Computed values

According to r2SCAN meta-GGA, B2 RhGa in Pm-3m has a reaction energy for loss of gallium as a solid of 1.45 eV/atom.
According to HSE06 hybrid DFT, Cu₂ZnCl₄ in #121 has a calculated smallest direct gap of 3.18 eV.
According to DFT (PBE), Lu₄Nb₂O₁₁ in #3 has a calculated density of 7.98 g/cm^3, a decomposition energy (negative if stable) of 97 meV atom⁻¹ and a cohesive energy (E_coh) of 6.96 eV/atom.
At the vdW-DF-cx level, GeAs₄Te₇ in #164 shows a ΔE_f of 0.0 eV/atom.